DFT results

Formula	Space group	Method	v_t (polycrystal) [km s⁻¹]	Elastic-constant Debye temperature T_D [K]
AlB8Sc3	P6/mmm	DFT-PBEsol	7.155	1107
Ir6Zn3Al2Ga	Immm	SevenNet-l3i5 (machine-learned potential)	1.901	265.6
Pb4SSe2Te	Cm	DFT (LDA)	1.916	209.8
Be2Ge2P3Sb	C2	DFT-HSE06	3.896	478.9
Sc3SbGa4O12	P2	DFT-PBEsol	3.266	475.0
oP10-B4Cr	-	DFT-PBEsol	7.898	1335
Ba8NiPt3	R-3m	DFT-PBEsol	1.108	106.0
CuAg	Pmmn	DFT (LDA)	1.874	263.7